Bi2InGaO6 [P-3m1] was studied in LDA, where its volume equals 14.6 Å³ per atom.
Within rev-vdW-DF2, monoclinic ordered PtSSe0.5Te0.5 [#12] (uniaxial [010] strain of +0.5%) is found to have a volume of 21.3 Å³ per atom.
Within r2SCAN, tetragonal ScP2S4I [#123] is found to have a volume of 24.5 Å³ per atom.
orthorhombic In4Al2N3As3 [#25] was studied in PET-OMAD-S (machine-learned potential), where its volume equals 19.1 Å³ per atom.